Simulation summary

KRhNpSe3 (space group P2_1/m) by r²SCAN+rVV10 → nearest neighbours (Rh–Se) 2.45 Å, nearest neighbours (Np–Se) 2.84 Å, nearest neighbours (K–Se) 3.28 Å